With TASK on r2SCAN geometries, we obtain for InAlP2 (P-4m2) at a substitutional Ge doping level of 1.4×10²¹/cm³ (12.5% of Al positions) (ordered alloy, periodic array of neutral dopants, at the undoped r2SCAN lattice, no spin-orbit coupling) (remark: not checked against measurements) a theoretical centre of gravity of the majority-spin impurity band in the band gap above the top of the valence band of 1.87 eV, a theoretical E_bottom(in-gap impurity band, majority spin) − EV of 1.60 eV, a theoretical upper edge of the majority-spin impurity band in the gap, measured from the valence band maximum of 1.97 eV, a degree of filling of the spin-majority impurity band in the forbidden gap of 99 %, a weight of the majority-spin in-gap impurity states on the Ge site of 29 % and a combined contribution of the sites adjacent to the Ge dopant to the spin-majority defect band in the gap of 47 %. Calculations on a Si atom (bonded to 4 N at 1.71 to 1.84 Å; 3.1 Å from the defect's centre; 6.9 Å into the amorphous Si3N4 from the other interface) at an N vacancy (charge -2; spin moment 1 μB; 4.6 Å into the amorphous Si3N4 from the interface) in a stack of SiO2/Si3N4 with PBEsol ΔSCF on HSE06 geometries (remark: atoms' shifts narrowly missed their lab check; one small model of the interface; the mean of any spin-split line; atoms move off their sites; the frozen core made Si's shifts 12% too large in test molecules) yield a Si 2p core-level shift with respect to the mean binding energy in the interior of a-Si3N4 without the defect of -0.73 eV. With r2SCAN+rVV10, we obtain for Ca-Ti co-doped wurtzite Al0.67Sc0.33N with 8.33% Ca and 8.33% Ti on the cation sites (stress-free, one quasi-random Al24Sc16Ti4Ca4N48 cell) an average Born dynamical charge of Al transverse to the c axis of 2.72 e, a mean transverse (Born) effective charge Z*T of Al for displacement and polarization along c of 2.77 e, an average Born dynamical charge of Sc transverse to the c axis of 3.03 e, a mean transverse (Born) effective charge Z*T of Sc for displacement and polarization along c of 3.34 e, an average Born dynamical charge of Ti transverse to the c axis of 3.52 e and a mean transverse (Born) effective charge Z*T of Ti for displacement and polarization along c of 3.96 e. Calculations on the step CH3NC(CH2)NCH2* → CH3NC(CH2)N* + CH2* on the θ phase of CuAl2, (101) facet, Al/Cu-terminated with harmonic transition-state theory on rev-vdW-DF2 (remark: this method missed its lab check on barriers; a lower minimum than the products' lies just after the saddle) yield a log10 of the reverse rate coefficient in s⁻¹ per surface site at 300 °C, for unit coverages of the reacting species of -0.9.